rutile SnO2(110) hydroxylated to 4.7 terminal OH and 4.7 bridging OH per nm², O atom (in CH4InO; bonded to H and In; accepting 2 H bonds from O) of the adsorbed product of the step O-InMe2* + H2O → O-InMe(OH)* + CH4 (earlier: InMe3 binds at O-H and loses Me as CH4), adsorbed at an areal density of 0.78/nm² by PBEsol ΔSCF on r²SCAN+rVV10 geometries (remark: not checked against measurements; the product may have lower forms) -> core-level O 1s binding-energy shift (relative to O bonded to 2 H in gaseous H2O) -2.57 eV
α-cristobalite SiO2(101) with 4.9 single silanols per nm², O atom (in C3H9O4Si; bonded to C and Si; accepting an H bond from O) of the adsorbed product of the step O-SiHMe(OEt)* + O3 → O-SiH(OEt)(OOOMe)* (earlier: SiHMe(OEt)2 binds at O-H and loses OEt as EtOH), coverage 0.61 per nm² by PBEsol ΔSCF on r²SCAN+rVV10 geometries (remark: not checked against measurements; the product may have lower forms) -> core-level O 1s binding-energy shift (relative to O bonded to C and Si in gaseous SiHMe(OEt)2) 0.50 eV
rutile GeO2 (space group P42/mnm), Ga on Ge's site next to interstitial H, charge 0, atom: O with 1 H at 0.99 Å, 2 Ge at 1.98 to 2.01 Å and 1 Ga at 2.06 Å, 1.0 Å from the defect by HSE06 ΔSCF on r²SCAN geometries (remark: such values missed their lab check) -> core-level O 1s binding-energy shift (relative to the perfect crystal) 1.68 eV
(0001) face of hexagonal-phase La2O3 after hydroxylation, with OH at an areal density of 10.0 nm⁻², surface O atom (bonded to O and 3 La; 2.6 Å below the adsorbate-free surface's top heavy atom) beside reacted Cl2 (split into 2 × Cl (on La)), adsorbed at an areal density of 0.83/nm² by r²SCAN ΔSCF on r²SCAN+rVV10 geometries (remark: its lab check passed, but had no case like this; one of several forms of this termination; the surface is metastable, as it has a lower form; the substrate's O line converged slowly; other products may be lower; a little less sure, as it converged slowly) -> core-level O 1s binding-energy shift (relative to the substrate's own line) 2.78 eV, final-state (screening) part of the O 1s shift (relative to the substrate's own line) 0.42 eV